{"formula": "a Si dangling bond (backed by two O and one Si) near the interface of SiO2 on Si(001) (model 2)", "case": "0.9 Å into the amorphous SiO2 from interface 1, total charge +1, reaction: Si-H → bare Si + H in a nearby bond", "xc": "HISS", "remark": "one path at one site in one model; the same calculation in HSE06 missed its lab check", "energy of the transition state relative to the neutral passivated site alone and a hole at the valence edge of Si [eV]": 2.78, "energy of the final state relative to the neutral passivated site alone and a hole at the valence edge of Si [eV]": 2.08}